Calculated properties

PbSiC2 in Pmm2, at 2 GPa by rev-vdW-DF2 -> largest C–ligand distance in the first coordination shell 1.502 Å, volume change -3.499 %
C1 Ge3 Si4 in Pm, +2.4% uniaxial strain along [001] by PBE -> largest C–ligand distance in the first coordination shell 2.225 Å, mean lateral strain ε_lat -0.336 %
Si2CSn in Pmm2, at 6 GPa by PBE -> largest C–ligand distance in the first coordination shell 1.888 Å, volume change -5.389 %
Ba1 C1 Cl1 N1 Te1 in P2₁/m, -1.2% biaxial strain in the (100) plane by PBE -> largest C–ligand distance in the first coordination shell 1.183 Å, strain perpendicular to the (100) plane 0.900 %
ordered Ge₀.₅Si₁.₅C₃ in Cm, +1.2% biaxial strain in the (010) plane by r2SCAN -> largest C–ligand distance in the first coordination shell 1.661 Å, strain perpendicular to the (010) plane -1.349 %
Nb2Mo2CN3 in P2/m, -1% uniaxial strain along [010] by PBE -> largest C–ligand distance in the first coordination shell 2.207 Å, mean lateral strain ε_lat 0.250 %
C2 K1 La1 O6 in Cm, -1.5% biaxial strain in the (001) plane by PBEsol -> largest C–ligand distance in the first coordination shell 1.320 Å, strain perpendicular to the (001) plane 1.470 %
C1 Si1 in Pmm2 by r2SCAN -> largest C–ligand distance in the first coordination shell 1.893 Å
TaNb2CN2 in Immm, +1% uniaxial strain along [010] by PBEsol -> largest C–ligand distance in the first coordination shell 2.221 Å, mean lateral strain ε_lat -0.150 %
Sn2CSe6 in C222, at 1.5 GPa by PBE -> largest C–ligand distance in the first coordination shell 1.995 Å, volume change -6.136 %
C1 N4 Si2 in Aea2, +3.6% biaxial strain in the (001) plane by PBE -> largest C–ligand distance in the first coordination shell 1.227 Å, strain perpendicular to the (001) plane -1.988 %
SiC3 in Pmm2, at 4 GPa by PBE+D3(BJ) -> largest C–ligand distance in the first coordination shell 1.664 Å, volume change -7.954 %
Nb3CN2 in C2/m, -2.25% biaxial strain in the (001) plane by PBEsol -> largest C–ligand distance in the first coordination shell 2.202 Å, strain perpendicular to the (001) plane 2.173 %
C3 Ta2 V1 in Immm, -1.2% biaxial strain in the (100) plane by PBEsol -> largest C–ligand distance in the first coordination shell 2.210 Å, strain perpendicular to the (100) plane 0.765 %
C3 Hf1 Mo1 Ta1 in C2/c, -1% uniaxial strain along [010] by PBE -> largest C–ligand distance in the first coordination shell 2.276 Å, mean lateral strain ε_lat 0.243 %
Ti2CN in Pmm2, -0.8% uniaxial strain along [010] by r2SCAN -> largest C–ligand distance in the first coordination shell 2.178 Å, mean lateral strain ε_lat 0.150 %